DFT results

C on Si's site with added F near the interface of nitrided SiO2 on the polar faces of 4H-SiC, 3.2 Å into the 4H-SiC from interface 1, the Si face, (0001), of 4H-SiC against nitrided SiO2; DFT-r2SCAN (remark: one site in one model; the passivant doesn't stay bonded at the defect; the same calculation in HSE06 missed its lab check); thermodynamic transition level ε(+1/0) relative to the 4H-SiC valence band maximum: 0.49 eV
a C dangling bond (backed by three Si) with added SH near the interface of Al2O3 on 4H-SiC(0001), 1.1 Å into the 4H-SiC from interface 2, the C face, (000-1), of 4H-SiC against Al2O3; TASK (remark: one site in one model; a lower structure may be missing; the passivant also bonds to other atoms; the passivant doesn't stay bonded at the defect; the defect moves or rebonds away from this site; a nearby site is lower; a lower state of another sort isn't counted; its depth differs with its charge; the same calculation in HSE06 missed its lab check); thermodynamic transition level ε(0/-1) relative to the 4H-SiC valence band maximum: 2.55 eV